r2SCAN+rVV10 gives the (100) surface of Mg2HfO4 (C2/m) (10.6 Å film) a VBM depth below vacuum of 6.6 eV.